Calculated properties

We ran r²SCAN+rVV10 on BiPbTe$_2$Br (R3m) and found that its net magnetic moment is 0.00 μB per atom.

We ran r2SCAN meta-GGA on K$_2$CdPdF$_6$ (potassium cadmium palladium fluoride) (Fm$\bar{3}$m) and found that its net magnetic moment is 0.00 μB per atom.